clean Cu(111) surface, reaction imidazole → N2C3H3* + H* (by N-H scission), 0.88 nm² cell by r2SCAN+rVV10 => N–H separation at the saddle point for the bond that breaks 1.46 Å, lower limit of the transition-state imaginary frequency 1331 cm^-1
Si(110), with one H on each top Si atom, band of the bend of SiH bonded to three Si (8 modes per cell) at the reacting site after the step Si-H* + MoO2Cl2 → Si-MoO2Cl* + HCl, 1.3 nm² cell by DFT-PBEsol (remark: the product may have lower forms) => ω<sub>harm</sub> (intensity-weighted mean) 591 cm^-1
IrF<sub>3</sub>/Ir(111) adsorption system by optB88-vdW//rev-vdW-DF2 (remark: the same calculation in rev-vdW-DF2 missed its lab check) => E<sub>ads</sub> (negative if bound) -4.23 eV, formation energy E<sub>f</sub> with respect to solid iridium and gaseous HF and H<sub>2</sub> 1.00 eV
amorphous indium gallium oxide with an atomic In:Ga ratio of 3:1, O atom (neighbours In at 2.04 Å (which has 4 O), In at 2.06 Å (5 O), In at 2.09 Å (5 O); 2.54 Å from the defect) at an O vacancy (charge 0; the missing O was bonded to 2 In and 1 Ga; nearest metals Ga at 1.6 Å, In at 2.2 Å, In at 2.6 Å, Ga at 3.0 Å and In at 3.6 Å), 1 eV broadening, energy scale calibrated to ZnO's measured peak by r2SCAN with a full core hole (remark: such values missed their lab check; a learned potential made the glass) => O K-edge absorption onset at a cross section of 0.25 Mb 531.19 eV, intensity-weighted mean energy of the O K-edge absorption (528–548 eV) 538.26 eV, O K-edge XANES peak energy (peak 1 of 2) 533.2 eV, O K-edge photoabsorption peak location (no. 2 of 2) 541.8 eV
NH<sub>2</sub>* + O* → NH* + OH* on the Mo/N-terminated β-Mo<sub>2</sub>N(001) surface by r2SCAN+rVV10//rev-vdW-DF2 (remark: the same calculation in rev-vdW-DF2 missed its lab check) => activation energy E<sub>a</sub> (reference: reactants adsorbed separately) 1.01 eV
gas-phase silylation MoH2Cp2 + SiH4 → MoH2(SiH3)Cp + CpH by transition-state theory with Eckart tunneling on r2SCAN-D4//ωB97X-D3(BJ) (remark: not checked against measurements; part of the path wasn't followed, so the barrier may be higher; needs a change of spin, so may be far slower) => log₁₀ k<sub>∞</sub> at 100 °C (singlet PES, k<sub>∞</sub> in cm³ molec⁻¹ s⁻¹) -40.7, log₁₀ k<sub>∞</sub> at 200 °C (singlet PES, k<sub>∞</sub> in cm³ molec⁻¹ s⁻¹) -33.2, log₁₀ k<sub>∞</sub> at 300 °C (singlet PES, k<sub>∞</sub> in cm³ molec⁻¹ s⁻¹) -28.4, log₁₀ k<sub>∞</sub> at 400 °C (singlet PES, k<sub>∞</sub> in cm³ molec⁻¹ s⁻¹) -25.2
bare Ru(0001) versus AlN(0001), with NH2 on three in four of the top Al atoms and NH3 on the rest, initial uptake of bis(ethylcyclopentadienyl)ruthenium after the inhibitor trimethoxy(propyl)silane (100 Pa; a layer with a one-molecule gap in each cell wherever it stays), precursor at 10 Pa by transition-state theory on rev-vdW-DF2//r2SCAN+rVV10 (no better than guessing on published processes) (remark: this method missed its lab check on sticking probabilities; first steps on ideal surfaces, not a film's selectivity; this approach missed its lab check on selectivity; uptake on AlN may be too low) => log10[uptake rate on Ru(0001) / uptake rate on AlN] at 150 °C 37.0, log10[uptake rate on Ru(0001) / uptake rate on AlN] at 250 °C 30.8, log10[uptake rate on Ru(0001) / uptake rate on AlN] at 350 °C 26.5
the gas-phase ligand exchange GeCl4 + Si2H6 → GeHCl3 + SiH3SiH2Cl by r2SCAN-D4//ωB97X-D3(BJ) (remark: not checked against measurements) => 298 K reaction enthalpy -25.1 kJ mol⁻¹